Simulation summary

According to r2SCAN with semicore states, a Zn atom (bonded to 4 O at 1.93 to 2.18 Å) in a-InGaZnO4 (cooling rate 270 K/ps) (defect-free, quenched sample 4) (remark: such values missed their lab check; a learned potential made the glass) has a ⁶⁷Zn quadrupole coupling C_Q (eQV_zz/h) of 26.7 MHz.